DFT results

According to PBEsol, a (010)-oriented surface of monoclinic AlGa3Pt2Sc2 in #8 (film 6.3 angstroms in thickness) has an average DOS within approximately ±0.2 eV of the Fermi level of 0.722 states/eV per atom.

At the r²SCAN+rVV10 level, orthorhombic SnNiCuAg in #40 shows an average DOS within approximately ±0.2 eV of the Fermi level of 0.376 states/eV per atom.

At the HSEsol+SOC level, a (100)-oriented surface of tetragonal In2Ir2La in #139 (film 4.3 angstroms in thickness) shows an average DOS within approximately ±0.2 eV of the Fermi level of 0.438 states/eV per atom.

According to r²SCAN+SOC, tetragonal HfSb2 in #140 has an average DOS within approximately ±0.2 eV of the Fermi level of 0.221 states/eV per atom.

At the PBEsol level, the (10-10) surface of LaPdAg2In4 in R-3m (4.0 Å film) shows an average DOS within approximately ±0.2 eV of the Fermi level of 0.861 states/eV per atom.

According to PBEsol, a (100)-oriented surface of monoclinic Ni2PdPt2Fe2 in #12 (film 8.1 angstroms in thickness) has an average DOS within approximately ±0.2 eV of the Fermi level of 0.961 states/eV per atom, a spin polarization near E_F of -57.66 % and a maximum site-projected spin moment of 3.066 Bohr magnetons.

At the PBEsol level, a (100)-oriented surface of tetragonal GaPd2BaSb in #129 (film 9.3 angstroms in thickness) shows an average DOS within approximately ±0.2 eV of the Fermi level of 0.617 states/eV per atom.

At the PBEsol level, a (100)-oriented surface of tetragonal Zn5Ag2Ni in #139 (film 10.0 angstroms in thickness) shows an average DOS within approximately ±0.2 eV of the Fermi level of 0.294 states/eV per atom.